Calculated properties

tetragonal Au4TiMg (P4/mmm, #123), (110) facet, film 9.6 angstroms in thickness; PBEsol; vacuum work function 4.5 eV